DFT results

| Compound | Space group | System | Method | Remark | Ionization energy [eV] |
|---|---|---|---|---|---|
| TaOI2 | C2/m | sheet, 1 layer | HSE06+D3 | - | 5.65 |
| Ga₄BAs₄Sb | R3m | (11-20) surface, 7.9 Å film | BEEF-vdW | - | 5.09 |
| ZrICl | C2/m | sheet, 2 layers | revTPSS | - | 4.09 |
| SnPtO₄ | Cmmm | (100) surface, 6.5 Å film | r²SCAN | - | 6.72 |
| Rb₂CaCl₂I₂ | I4/mmm | (100) surface, 5.3 Å film | r²SCAN | - | 6.03 |
| Fr₂AsOF₅ | I4mm | (100) surface, 9.5 Å film | HSE06 | - | 6.91 |
| CaO2 | Pna21 | (010) surface, 5.4 Å film | TM | - | 3.17 |
| ZrTiI4 | - | sheet | HISS | doubtful | 4.55 |